Compound  Symmetry  Functional  Remark  Result
Cd₅Te₄Se  P3m1, No. 156  HSE06 + spin-orbit coupling  -  undoped c-axis Seebeck coefficient at 600 K -778 μV K⁻¹; undoped c-axis Seebeck coefficient at 900 K -475 μV K⁻¹
ZnAs₂ (zinc diarsenide)  P2₁/c, No. 14  r2SCAN + spin-orbit coupling  The undoped crystal's own electrons and holes change the coefficient by 10 μV/K or more up to 10¹⁸ per cm³ at 600 K and up to 10¹⁹ at 900 K, and the second set's often at heavier doping and lower temperature too. Those values hang on the gap, and on giving electrons and holes the same relaxation time. r2SCAN usually makes a gap too narrow. HSE06 gives these bands a gap of 0.91 eV  undoped thermopower at 300 K with ∇T along the direction of best electrical conduction -1 μV K⁻¹
BaBi₂O₅  Cmcm, No. 63  HSE06 + spin-orbit coupling  -  undoped a-axis Seebeck coefficient at 600 K 19 μV K⁻¹; undoped a-axis Seebeck coefficient at 900 K 11 μV K⁻¹
Cu3AsO4  I-42m  HSE06 + spin-orbit coupling  -  intrinsic thermopower at 300 K -545 μV K⁻¹; intrinsic thermopower at 600 K -281 μV K⁻¹; intrinsic thermopower at 900 K -202 μV K⁻¹
Al₅P₃S₃  Pmm2, No. 25  r2SCAN + spin-orbit coupling  -  intrinsic thermopower at 900 K -669 μV K⁻¹
Y₂Cu₂O₂SeS  P4mm, No. 99  r2SCAN + spin-orbit coupling  -  intrinsic thermopower at 900 K -567 μV K⁻¹
BiSb₃Te₆  R3m, No. 160  HSE06 + spin-orbit coupling  -  undoped a-axis Seebeck coefficient at 900 K 25 μV K⁻¹; undoped c-axis Seebeck coefficient at 300 K 364 μV K⁻¹; undoped c-axis Seebeck coefficient at 600 K 292 μV K⁻¹; undoped c-axis Seebeck coefficient at 900 K 238 μV K⁻¹
CsNdTe₂  R3̄m, No. 166  r2SCAN + spin-orbit coupling  -  undoped a-axis Seebeck coefficient at 600 K 29 μV K⁻¹
SiAsS  P1̄, No. 2  HSE06 + spin-orbit coupling  -  thermoelectric power of the undoped crystal along its second-best conducting axis at 900 K -138 μV K⁻¹
Y4TiO4Se4  C2/m  r2SCAN + spin-orbit coupling  The undoped crystal's own electrons and holes change the coefficient by 10 μV/K or more up to 10¹⁸ per cm³ at 600 K and up to 10²⁰ at 900 K, and the second set's often at heavier doping and lower temperature too. Those values, of which some even have their sign reversed, hang on the gap, and on giving electrons and holes the same relaxation time. r2SCAN usually makes a gap too narrow. HSE06 gives these bands a gap of 1.18 eV  undoped Seebeck coefficient along the third-best conducting direction at 300 K 794 μV K⁻¹
Ba3AlP3  Cmce  HSE06 + spin-orbit coupling  -  intrinsic thermopower at 600 K -250 μV K⁻¹
Ca₂CuZn₂P₃  P6₃/mmc, No. 194  r2SCAN + spin-orbit coupling  The undoped crystal's own electrons and holes change the coefficient by 10 μV/K or more up to 10¹⁹ per cm³ at 600 K and up to 10¹⁹ at 900 K, and the second set's often at heavier doping and lower temperature too. Those values hang on the gap, and on giving electrons and holes the same relaxation time. r2SCAN usually makes a gap too narrow. HSE06 gives these bands a gap of 0.88 eV  undoped c-axis Seebeck coefficient at 300 K -737 μV K⁻¹; undoped c-axis Seebeck coefficient at 600 K -505 μV K⁻¹